Simulation summary

r²SCAN run on Mg4Pd2InAl (P-6m2) finished: ε2 at 0.5 eV excluding the intraband (Drude) term = 40, ε2 at 0.75 eV excluding the intraband (Drude) term = 17, ε2 at 1 eV excluding the intraband (Drude) term = 10, ε2 at 1.25 eV excluding the intraband (Drude) term = 9.7, ε2 at 1.5 eV excluding the intraband (Drude) term = 15, ε2 at 2 eV excluding the intraband (Drude) term = 20
HSE run on monoclinic Cs₂TlBi (P2₁/m, no. 11) finished: computed energy gap = 0.69 eV